Computed values

* the reaction Pt(CH3C(O)CHC(CH2)O)(acac)* → Pt(acac)* + CH3C(O)CHC(CH2)O* on Si-terminated PtSi(011) (axes b < a < c), acac: acetylacetonate: rev-vdW-DF2 abs(ν_imag) at the TS, rigid slab 29 cm^-1